Calculated properties

Within r²SCAN molecular dynamics, one impact of a neutral 25 eV Ar atom on amorphous SiO2 with surface densities of 2.1 OSi(CH3)3 per nm² and 2.1 OH per nm² (normal impact, aimed 0.1 Å from the top Si atom, perpendicular distances of the path 1.55 Å to H 1.8 Å above the top and 1.67 Å to H 1.9 Å above the top, slab temperature 0 K, at the largest force on the projectile) (remark: the total energy wasn't well conserved; one trajectory, not a mean; a learned potential made the glass) is found to have a kinetic energy E_kin of the bombarding particle of 5.13 eV.
One impact of a neutral 75 eV Ar atom on F/Si(100)-(2×1) (two F per dimer, one on each atom) (straight down the normal, aimed 1.31 Å off the Si atom sitting 2.5 Å below the top and 0.63 Å off the Si atom sitting 3.9 Å below the top, slab at 0 K, depth measured downward from the host's highest atom, negative above) was studied in r²SCAN molecular dynamics (remark: one trajectory, not a mean), where its instantaneous projectile kinetic energy (t = 550.6 fs) equals 0.08 eV.